DFT results

Na2Zr(OH)6 (space group R3) | r2SCAN+rVV10 | wavenumber of the lowest optical phonon at the Γ point 125 cm^-1 | highest Γ-point phonon frequency including LO–TO splitting 3756 cm^-1 | out-of-plane ε0 6.75
CaFeOSe (space group Pnma) | DFT-r2SCAN | wavenumber of the lowest optical phonon at the Γ point 51 cm^-1
Sr4V4O11 (space group C2) | DFT-r2SCAN | wavenumber of the lowest optical phonon at the Γ point 62 cm^-1
SmAg2Zn3 (space group P6/mmm) | DFT-r2SCAN | wavenumber of the lowest optical phonon at the Γ point 64 cm^-1 | maximum zone-center phonon frequency without the nonanalytic correction 213 cm^-1